| formula | case | theory | remark | result |
|---|---|---|---|---|
| the reaction HF* → F* + H* on Ru(0001) precovered with 11.8 F per nm² | 1.02 nm² cell | rev-vdW-DF2 | not checked against measurements; an adsorbed state may be short-lived | reaction energy with each species adsorbed separately 1.11 eV |
| step in which adsorbed CHCCHO and adsorbed O react to give adsorbed CHCCO and adsorbed OH on Rh(100) | - | RPBE//rev-vdW-DF2 | not checked against measurements | reaction energy with each species adsorbed separately -0.45 eV |
| CH3CH2OH* → CH2CH2OH* + H* on Ir(111) precovered with 7.8 CO/nm² | 1.03 nm² cell | rev-vdW-DF2 | not checked against measurements; the layer rearranges into a higher form than its reference, and a lower one may exist | reaction energy with each species adsorbed separately 0.37 eV |
| elementary step N$_{2}$H$_{4}$* + * → NH$_{2}$NH* + H* on Pt(111) | - | r2SCAN+rVV10//rev-vdW-DF2 | not checked against measurements | reaction energy with each species adsorbed separately -0.27 eV |
| reaction Al(CH3CH(CH2)CH3)(iPr-amd)* → Al(CH3CH(CH2)CH3)* + iPr-amd* on Al/Cu-terminated η2-CuAl(001) (axes b < c < a) | iPr-amd: N,N'-diisopropylacetamidinate | r2SCAN+rVV10//rev-vdW-DF2 | this method puts whole depositions too far uphill | reaction energy with each species adsorbed separately 0.43 eV |
| breakdown of Mo(CH2CHCH2)3(CH2CHCH)* into Mo(CH2CHCH2)3* and CH2CHCH* on an Mo(110) surface carrying a preadsorbed O layer of 9.1 atoms per nm² | 1.75 nm² cell | r2SCAN+rVV10//rev-vdW-DF2 | this method puts whole depositions too far uphill | reaction energy with each species adsorbed separately -0.93 eV |
| reaction Al(CH3)(Cp)* → Al(CH3)* + (Cp)* on Al-terminated NiAl(100) | - | rev-vdW-DF2 | this method puts whole depositions too far uphill; an adsorbate's ring lies on the surface, and has nearly left its metal | reaction energy with each species adsorbed separately -1.12 eV |
| glassy GaF3 | ligand transfer F* + Hacac → acac* + HF, which hands acac to a top Ga atom (originally bonded to 5 F), 1.39 nm² cell | HSE06-D3(BJ)//r2SCAN+rVV10 | not checked against measurements; one site of one small amorphous model; other bonds change too | reaction energy before product desorption, relative to the separated reactants -1.04 eV |
| amorphous GeO2 | reaction Ge-O + HCl → Ge-Cl + H-O of one molecule with one Ge-O bond, at one 1.74 Å bond picked for a low product, with the attacked Ge bonded to 4 O, and the leaving O to 2 Ge at an angle of 136° to the bond | rev-vdW-DF2 on r2SCAN+rVV10 geometries | the same calculation in r2SCAN+rVV10 missed its lab check on reaction energies; a learned potential made the glass; the attacked bond doesn't fully break | energy of reaction from the separated gas molecule and glass, negative when energetically favored -0.91 eV |
| the reaction Al(C2H5)Cl2* → Al(C2H5)Cl* + Cl* on Al-terminated D023-ZrAl3(110) | - | RPBE//rev-vdW-DF2 | this method puts whole depositions too far uphill | reaction energy with each species adsorbed separately -0.11 eV |
| MoF5* + SiI3* → MoF4* + SiFI3* step on the (110) surface of Mo5Si3 with Si termination | - | r2SCAN+rVV10//rev-vdW-DF2 | this method puts whole depositions too far uphill | reaction energy with each species adsorbed separately 0.94 eV |
| Hf(NH)F* → HfNF* + H* on Hf/N-terminated HfN(100) | - | RPBE//rev-vdW-DF2 | this method puts whole depositions too far uphill | reaction energy with each species adsorbed separately 0.32 eV |
| Si2Cl6* → SiCl2SiCl3* + Cl* on Co/Si-terminated CoSi2(110) | - | optB88-vdW//rev-vdW-DF2 | not checked against measurements | reaction energy with each species adsorbed separately -1.11 eV |
| amorphous SiO2 with a free OH density of 1.4 nm⁻² | etch step (*O)2SiF2 + Cl2(g) → (*O)SiClF2 + *OCl (Cl2 breaking the Si-O back bond; once the site has reacted with 1 HF), at the Si that starts bonded to F at 1.58, F at 1.58, O at 1.59 and O at 1.61 Å, whose 1.61 Å bond breaks, 1.45 nm² cell | HSE06-D3(BJ)//r2SCAN+rVV10 with a ωB97M-V cluster correction | not checked against measurements; one patch of a glass that a learned potential made; one site of one small amorphous model; other bonds change too; the surface is metastable, as it has a lower form | E_rxn (product minus isolated reactants) 0.53 eV |
| Si(110), with one H on each top Si atom | etch step (*Si)(*SiH)2Si• + IF5(g) → (*Si)(*SiH)2SiF + IF4(g) (the dangling bond taking F from IF5), 1.25 nm² cell | HSE06-D3(BJ)//r2SCAN+rVV10 | not checked against measurements; a state is metallic, and so sensitive to the k-mesh; its electronic state is in doubt | energy of the adsorbed products relative to the separated reactants -2.05 eV; desorption energy E_des of the volatile product 0.33 eV |
| β-Si3N4(0001) (Cl: 6.0 nm⁻², NH: 6.0 nm⁻²) | etch step (*N)2(*NH)SiCl + HF(g) + NH3(g) → (*N)2SiClF + *NH2 + NH3(g) (HF breaking the Si-N back bond (to *NH), with NH3 as the proton's relay), 1.50 nm² cell | r2SCAN+rVV10 | not checked against measurements; other bonds change too; the path runs on past a lower adduct | ΣE(isolated products) − ΣE(isolated reactants) 1.29 eV; energy of the adsorbed products relative to the separated reactants 1.07 eV; desorption energy E_des of the volatile product 0.23 eV |
| reaction Al(CH3CH(CH2)CH3)2* + Ni(tmeda)Cl2* → Al(CH3CH(CH2)CH3)2Cl* + Ni(tmeda)Cl* on Al-terminated Ni2Al3(10-11) | tmeda: tetramethylethylenediamine | r2SCAN+rVV10//rev-vdW-DF2 | this method puts whole depositions too far uphill | reaction energy with each species adsorbed separately -0.35 eV |
| InGaZnO4 glass | reaction Zn-O + CH3OH → Zn-OCH3 + H-O of one molecule with one Zn-O bond, at one 1.95 Å bond picked as typical, with the attacked Zn bonded to 4 O, and the leaving O to 2 Zn and 2 In at angles of 93°, 93° and 127° to the bond | PBE0-D3(BJ) on r2SCAN+rVV10 geometries | the same calculation in r2SCAN+rVV10 missed its lab check on reaction energies; a learned potential made the glass; other bonds change too; the search is unsure in glasses with a metal; the molecule falls apart with no barrier; the attacked bond doesn't fully break; includes a lasting rearrangement of the glass | energy of reaction from the separated gas molecule and glass, negative when energetically favored 2.53 eV |
| elementary step SiIOCH(CH3)2* → CH3CH(CH3)O* + SiI* over Si/Ti-terminated C54-TiSi2(131) with lattice axes ordered a < b < c | - | rev-vdW-DF2 | not checked against measurements | reaction energy with each species adsorbed separately -0.31 eV |
| the reaction HfCp2Cl2* → HfCpCl2* + (Cp)* on Si-terminated HfSi(210) (axes b < c < a) | - | optB88-vdW//rev-vdW-DF2 | this method puts whole depositions too far uphill | reaction energy with each species adsorbed separately -0.78 eV |
| conversion of the ring species cyclo[CH2CH2CH2CH2CH2CH2]* to cyclo[CH2CH2CH2CH2CH2CH]* with release of H* onto Al/Ru-terminated RuAl(110) | - | rev-vdW-DF2 | not checked against measurements | reaction energy with each species adsorbed separately 0.11 eV |
| amorphous SnO2 | reaction Sn-O + NH3 → Sn-NH2 + H-O of one molecule with one Sn-O bond, at one 2.05 Å bond picked for a low transition state, with the attacked Sn bonded to 5 O, and the leaving O to 3 Sn at angles of 106° and 126° to the bond | r2SCAN+rVV10 | this method missed its lab check on reaction energies; a learned potential made the glass; other bonds change too; the search is unsure in glasses with a metal; the attacked bond doesn't fully break | energy of reaction from the separated gas molecule and glass, negative when energetically favored -0.18 eV |